Simulation summary

When TaVSn2Se8 (P-1) is calculated with r²SCAN+D3(BJ), the spin polarization P close to the Fermi level is 34.01 % and the largest on-site spin moment is 1.762 μB.

We ran hybrid DFT (HSE06) on a (100) film of MnAu3 (about 8 Å thick) and found that its spin polarization P close to the Fermi level is -32.44 % and its largest on-site spin moment is 4.637 μB.

We ran r²SCAN+rVV10 on the point defect Pb_V in VCl2I (No. 38) (1-in-8 replacement) and found that its spin polarization P close to the Fermi level is 92.21 %, its M_tot per cell is 13 μB and its largest on-site spin moment is 1.900 μB.

When a (11-20)-oriented InCrO2 surface (No. 166) (d_slab = 6.0 Å) is calculated with DFT (PBEsol), the spin polarization P close to the Fermi level is 72.38 % and the largest on-site spin moment is 2.302 μB.

When the point defect In_Mo in MgMoF6 (No. 148) (1-in-4 replacement) is calculated with DFT (PBEsol), the spin polarization P close to the Fermi level is 99.26 %, the M_tot per cell is 5 μB and the largest on-site spin moment is 1.007 μB.

We ran optPBE-vdW on the point defect Cu_Cd (site 3 of 4) in Cd7ZnO8 (No. 123) (1-in-14 replacement) and found that its spin polarization P close to the Fermi level is -43.29 %, its M_tot per cell is 1.127 μB and its largest on-site spin moment is 0.593 μB.

When the point defect In_Pd (site 2 of 4) in YV2Pd9 (No. 123) (1-in-18 replacement) is calculated with DFT (r2SCAN), the spin polarization P close to the Fermi level is 57.46 %, the M_tot per cell is 7.471 μB and the largest on-site spin moment is 1.921 μB.

When the point defect Cd_Pd in PdNi7 (No. 225) (1-in-4 replacement) is calculated with optPBE-vdW (remark: doubtful: the average over energy may be far from the value at the Fermi level itself, and can even change the other way), the spin polarization P close to the Fermi level is -59.07 %.

We ran DFT (r2SCAN) on the point defect In_Si in Co3Si (No. 194) (1-in-6 replacement) and found that its spin polarization P close to the Fermi level is -60.43 %, its M_tot per cell is 25.44 μB and its largest on-site spin moment is 1.525 μB.

When a (100)-oriented Sr2Mn3As2O2 surface (No. 139) (d_slab = 3.9 Å) is calculated with vdW-DF, the spin polarization P close to the Fermi level is -53.57 % and the largest on-site spin moment is 4.024 μB.

We ran vdW-DF-C09 on the (101) surface of MnAu4Ag (P4/mmm) (12.5 Å film) (remark: not the ground state; doubtful) and found that its spin polarization P close to the Fermi level is -21.21 %.

We ran DFT (PBEsol) on the (001) surface of Fe2Pt (I41/amd) (16.9 Å film) (remark: doubtful) and found that its spin polarization P close to the Fermi level is -49.20 %.